Calculated properties

β-Ga2O3 (C2/m), As on Ga's site, octahedral Ga site, charge +2, no free-carrier scattering, 1e20 defects/cm³
functional: HSE06 (partly with r²SCAN force constants) + T-matrix and Boltzmann transport
remark: the same calculation in r2SCAN missed its lab check on dopants that give free carriers; the defect's scattering is probably a little low
avg. phonon-defect scattering rate (ΔIFC only, f = 1.5 THz): 0.89 ns⁻¹
avg. phonon-defect scattering rate (ΔIFC only, f = 2 THz): 5.7 ns⁻¹
avg. phonon-defect scattering rate (ΔIFC only, f = 3 THz): 20 ns⁻¹
avg. phonon-defect scattering rate (ΔIFC only, f = 4 THz): 55 ns⁻¹
avg. phonon-defect scattering rate (ΔIFC only, f = 6 THz): 64 ns⁻¹

amorphous SiO2 with 4.1 OH per nm², band of the antisymmetric Si-O stretch of O bonded to two Si (one mode per cell) at the reacting site after the step O-H* + SiHCl3 → O-SiHCl2* + HCl, 1.5 nm² cell
functional: PBEsol
remark: not checked against measurements; one small patch, and a learned potential made the glass; the product may have lower forms
surface-normal component of the infrared intensity per cell: 240 km/mol

amorphous InGaZnO4 of low density (4.75 g/cm³), O atom (bonded to 4 In; 2.49 Å from the defect) at an O vacancy holding two H (charge 0; as two H on metals; the missing O was bonded to 2 In and 1 Ga; nearest metals Ga at 1.9 Å, In at 2.3 Å, In at 2.3 Å, In at 3.5 Å and Zn at 4.0 Å)
functional: r2SCAN
remark: not checked against measurements; a learned potential made the glass; with the core hole its sign may differ
O 1s binding energy shift without final-state effects, relative to the O average in the defect-free film: 0.51 eV
initial-state oxygen 1s core-electron binding energy minus that of the same atom without the defect: 0.33 eV

the gas-phase dissociation FeI2(CO)4⁻ → FeI(CO)4 + I⁻
functional: ωB97M-V//ωB97X-D3(BJ)
remark: not checked against measurements
dissociation energy at 0 K: 1.18 eV

elementary reaction Mo(acac)3(ads) + O(ads) → Mo(CH₃C(O)CC(CH₃)O)(acac)2(ads) + OH(ads) on the Mo(110) surface, acac: acetylacetonate
functional: RPBE//rev-vdW-DF2
remark: this method puts whole depositions too far uphill
ΔE_rxn (species adsorbed separately): 1.15 eV

atomic H adsorbed on Ge(111), with one H on each top Ge atom, coverage 0.80 per nm², reacted: H2 (with H from the surface, unbound)
functional: rev-vdW-DF2//r²SCAN+rVV10
remark: not checked against measurements; other products may be lower
adsorption energy of the reacted state relative to the gas-phase molecule (negative if exothermic): -1.72 eV

A15 Mo₃Si (Pm-3n)
functional: r2SCAN
remark: not checked against measurements
(ħω_p)²: 34.3 eV²

ZrHfO₄ (P-1), point defect Ti_Hf, an ordered alloy
functional: DD-RSH-CAM
remark: this method missed its lab check on levels
emission bandwidth at 300 K for hole capture by a center of charge -1: 0.72 eV

MoO₂Cl₂_ads → MoOCl₂_ads + O_ads on silicon-terminated Mo₅Si₃(110)
functional: harmonic transition-state theory on RPBE//rev-vdW-DF2
remark: the saddle has no imaginary mode on a rigid slab; the barrier may be too low, as DFT didn't follow the whole path; it probably has a faster way to split
log10 of the forward rate constant in s⁻¹ at 200 °C: 12.9
log10 of the forward rate constant in s⁻¹ at 300 °C: 12.9
log10 of the forward rate constant in s⁻¹ at 400 °C: 12.9
log10 of the backward rate constant in site⁻¹ s⁻¹ at 300 °C and unit coverages: 4.1
log10 γ at 300 °C, γ = reaction probability per gas-surface collision: -0.7

SiF₂/t-WSi₂(112) (Si-terminated)
functional: detailed balance with unit sticking on optB88-vdW//rev-vdW-DF2
remark: the same calculation in rev-vdW-DF2 missed its lab check on binding energies
log10 of the thermal desorption rate constant k_des in s⁻¹ at 200 °C: -1.4
log10 of the thermal desorption rate constant k_des in s⁻¹ at 300 °C: 1.8
log10 of the thermal desorption rate constant k_des in s⁻¹ at 400 °C: 4.0

reaction WCp2* + O* → W(cyclo[CCHCHCHCH])(Cp)* + OH* on W(110)
functional: harmonic transition-state theory on rev-vdW-DF2
remark: this method missed its lab check on barriers
log10 of the site-normalized forward rate constant in s⁻¹ at unit coverages, 200 °C: -4.5
log10 of the site-normalized forward rate constant in s⁻¹ at unit coverages, 300 °C: -1.5
log10 of the site-normalized forward rate constant in s⁻¹ at unit coverages, 400 °C: 0.6
log10 of the backward rate constant in site⁻¹ s⁻¹ at 300 °C and unit coverages: 3.3

H on the O site of o-Hf₀.₅Zr₀.₅O₂ sandwiched between TiN(111) electrodes having 5.6 more O per nm², 1.9 Å from the electrode's outer plane at interface 1, at a site bonded to 2 Hf + 3 Ti, 6.3×10¹³ per cm²
functional: HSE06
remark: one site in one model; run without spin; not checked against measurements
E^f at EF of the metal electrode, vs. H₂ and O₂ molecules: 5.00 eV

W native oxide, modeled as a-WO₃ with 4.1 OH/nm², bis(ethylcyclopentadienyl)ruthenium adsorbed on a full inhibitor layer of (dimethylamino)trimethylsilane (bound by SiMe3(NMe2) + H* → SiC3H9* + C2H7N; 2.7 per nm²), 1.46 nm² cell, gas at 10 Pa
functional: transition-state theory on rev-vdW-DF2//r²SCAN+rVV10
remark: not checked against measurements; one patch of a glass that a learned potential made; with estimated vibrations
common logarithm of the fraction of sites occupied by the intact molecule at equilibrium at 250 °C, disregarding reactions: -9.3

reaction Cu(CH3)* + H* → Cu* + CH4* on Al-terminated θ-CuAl2(001)
functional: harmonic transition-state theory on optB88-vdW//rev-vdW-DF2
remark: the same calculation in rev-vdW-DF2 missed its lab check on barriers; the saddle is only one stage's, and another may be higher; a lower minimum lies just before the saddle; DFT didn't follow the whole path
log10 of the site-normalized forward rate constant in s⁻¹ at unit coverages, 200 °C: 3.6
log10 of the site-normalized forward rate constant in s⁻¹ at unit coverages, 300 °C: 5.2
log10 of the site-normalized forward rate constant in s⁻¹ at unit coverages, 400 °C: 6.3

Si, point defect Hᵢ, charge +1
functional: r2SCAN
remark: rough, as an atom is too loosely held to be harmonic
harmonic hydrogen–silicon stretch constant for the 2 closest silicon atoms: 6.5 eV/Å²
H–Si bond-stretching force constant k (3rd–8th closest Si atoms): 0.6 eV/Å²

NiCl₂(10-14) slab, reaction Ni(CNCH3)* + 2 Cl* → Ni vacancy + NiCl2(CNCH3)(g) at a top Ni atom (originally bonded to 5 Cl), 1.44 nm² cell
functional: rev-vdW-DF2//r²SCAN+rVV10
remark: not checked against measurements; another spin state is close in energy
energy change on desorption of the etch product: 2.65 eV